rVV10 run on scandium zirconium nitride (ScZr3N4) (Cmmm, #65) finished: atomic volume = 12.2 Å3/atom